First-principles data

Compound  Symmetry  Functional  Result
LaNi<sub>4</sub>P<sub>2</sub>  P4<sub>2</sub>/mnm  r2SCAN  formation enthalpy -0.7 eV atom⁻¹
Ra<sub>4</sub>PbSe<sub>5</sub>  I4  r²SCAN+rVV10  atomic volume 38 Å3/atom
C<sub>14</sub>H<sub>14</sub>CoO<sub>7</sub>  C2/c  r²SCAN+rVV10  distance between the nearest hydrogen and oxygen atoms 0.99 Å; distance between the nearest hydrogen and carbon atoms 1.08 Å; distance between the nearest carbon and oxygen atoms 1.27 Å; C–C nearest-neighbor distance 1.38 Å; distance between the nearest cobalt and oxygen atoms 1.99 Å
La<sub>3</sub>Rh<sub>2</sub>PtSn<sub>3</sub>  P-62m  r2SCAN  color coordinate L* 77; CIELAB a* 1; CIELAB b* 0.00; chroma in the CIE L*a*b* colour space 1